{"compound": "CsLi2W3O9", "space_group": "P6/mmm, no. 191", "method": "r2SCAN", "remark": "the magnetic order is undecided", "magnetic moment per atom [μ_B/atom]": 0.0}
{"compound": "BaGdAuSe3", "space_group": "Cmcm, no. 63", "method": "r2SCAN", "remark": "the magnetic order is undecided", "magnetic moment per atom [μ_B/atom]": 0.0}
{"compound": "ordered Mg0.8Cd0.2S", "space_group": "I-4m2, no. 119", "method": "r²SCANh", "magnetic moment per atom [μ_B/atom]": 0.0}
{"compound": "BeThO3", "space_group": "Pm-3m", "method": "r2SCAN", "magnetic moment per atom [μ_B/atom]": 0.0}